Calculations on rhombohedral HgGa₄P₄Te (R3m, #160) with r2SCAN+rVV10 yield a cell volume per atom of 22.4 Å³/atom.
With DFT (PBEsol), we obtain for hexagonal TiCd₂ (P6/mmm, #191) a cell volume per atom of 18.9 Å³/atom.
Calculations on tetragonal Cu₂TlAlS₄ (I-42m, #121) with DFT (PBEsol) yield a cell volume per atom of 19.8 Å³/atom.
With r2SCAN-L, we obtain for trigonal TaSi₅C₄Ge₂ (P3m1, #156) a cell volume per atom of 13.7 Å³/atom.